DFT results

Calculations on diffusion of the Si vacancy along the coincidence interface of tetragonal MoSi2(110) with N-terminated TiN(111) (surface cell ratio 4:9, misorientation 0.1°, ε1 = 0.9% and ε2 = 0.6% in TiN) with PBEsol (remark: the same calculation in r2SCAN missed its lab check; an idealized interface) yield a migration barrier in the easiest direction minus the bulk's, plus the segregation energy of -0.54 eV.